Compound; Case; Method; Remark; Result
Mg/Ti co-substituted Al0.67Sc0.33N in the layered hexagonal phase, kept flat, with cation-site fractions of 4.17% and 4.17%, respectively; stress-free, one quasi-random Al28Sc16Ti2Mg2N48 cell; DFT-PBEsol; not checked against measurements; "lattice constant a 3.453 Å; lattice constant c 4.276 Å"
rhodium interstitial in amorphous GeO2; charge 0, mean over cells; DFT-r2SCAN; a learned potential made the glass; "Bader charge of Rh (at the start of migration) 0.54 e; net spin moment (at the start of migration) 1 μB; distance from Rh to its nearest atom (at the start of migration) 1.96 Å; strain energy of the glass (at the start of migration) 3.86 eV"
gaseous SnH(vinyl); name: hydrido(vinyl)tin; binary-encounter-Bethe (BEB) theory on G0W0 levels//ωB97X-D3(BJ); not checked against measurements; "total electron-impact ionization cross section at 10 eV 0.439 Å²; total electron-impact ionization cross section at 12 eV 1.47 Å²; total electron-impact ionization cross section at 15 eV 3.06 Å²; total electron-impact ionization cross section at 20 eV 5.58 Å²; total electron-impact ionization cross section at 30 eV 8.64 Å²; total electron-impact ionization cross section at 50 eV 10.5 Å²"
amorphous InZnO_x (In/Zn = 1/3); Zn atom (bonded to 4 O at 1.89 to 2.10 Å), defect-free, quenched sample 6; HSE06 on r2SCAN geometries; "such values missed their lab check; a learned potential made the glass"; quadrupole coupling C_Q of ⁶⁷Zn -28.6 MHz